Relaxed structures from a DFT study of a free-standing 1.75 nm thick (0001) film of TaSi2 (P6222); 8 atomic layers

They can include metastable forms, forms that only their symmetry keeps from distorting, and reference structures, such as a clean host or a free molecule. Many lattices were held, and may come from another functional.

A film (16 Si and 8 Ta atoms), relaxed in PBEsol:
24
Lattice="4.7827 0 0 2.3914 4.142 0 0 0 30.3" pbc="T T F"
Si 4.767 1.424 7.428
Si 2.407 2.717 7.428
Ta 2.391 0 7.597
Si 3.656 0.652 9.676
Ta 1.196 2.071 9.703
Si 3.518 3.49 9.676
Si 1.155 0.654 11.871
Ta 3.587 2.071 11.875
Si 6.019 3.488 11.871
Ta 2.391 0 14.062
Si 4.785 1.318 14.054
Si 2.389 2.824 14.054
Si 3.641 0.657 16.246
Ta 1.196 2.071 16.238
Si 3.534 3.485 16.246
Si 1.144 0.674 18.429
Ta 3.587 2.071 18.425
Si 6.03 3.468 18.429
Ta 2.391 0 20.597
Si 4.781 1.302 20.624
Si 2.393 2.84 20.624
Ta 1.196 2.071 22.703
Si 3.557 0.726 22.872
Si 3.617 3.416 22.872

A film (16 Si and 8 Ta atoms), relaxed in r2SCAN:
24
Lattice="4.7827 0 0 2.3914 4.142 0 0 0 30.3" pbc="T T F"
Si 4.771 1.448 7.404
Si 2.403 2.694 7.404
Ta 2.391 0 7.583
Si 3.663 0.647 9.662
Ta 1.196 2.071 9.694
Si 3.511 3.495 9.662
Si 1.149 0.648 11.863
Ta 3.587 2.071 11.867
Si 6.025 3.494 11.863
Ta 2.391 0 14.06
Si 4.785 1.309 14.051
Si 2.389 2.833 14.051
Si 3.648 0.653 16.249
Ta 1.196 2.071 16.24
Si 3.526 3.489 16.249
Si 1.136 0.671 18.437
Ta 3.587 2.071 18.433
Si 6.038 3.471 18.437
Ta 2.391 0 20.606
Si 4.782 1.293 20.638
Si 2.392 2.848 20.638
Ta 1.196 2.071 22.717
Si 3.535 0.734 22.896
Si 3.639 3.408 22.896
